Task: estimate the HSE result for hexagonal CsSnBi (P6₃mc).
Answer: cell volume per atom 44.0 A^3/atom

Q: What does GGA-PBE give for CeMg2Si2-type BaPd₂As₂?
A: The magnetic moment per atom is 0.00 Bohr magnetons per atom.

Task: estimate the r²SCAN result for rhombohedral Ta₂BTe₂ (R3̄m).
Answer: formation energy -0.46 eV atom⁻¹

Task: estimate the r²SCAN result for tetragonal Ti₈Ru₃Si₅ (I422).
Answer: cell volume per atom 14.8 A^3/atom

Q: What does r2SCAN+U give for FeSbO4 (I41md)?
A: The max. AM spin splitting is 0.59 eV and the average altermagnetic spin splitting is 0.123 eV.

Q: What does GGA-PBEsol give for fergusonite LuNbO4 (C2/c)?
A: The cell volume per atom is 11.7 A^3/atom.

Task: estimate the GGA-PBE result for trigonal Zr₄Ta₃C₅H₄ (P3̄m1).
Answer: magnetic moment per atom 0.00 Bohr magnetons per atom

Task: estimate the r²SCAN result for β-BaZn₂As₂ (I4/mmm).
Answer: formation energy -0.81 eV atom⁻¹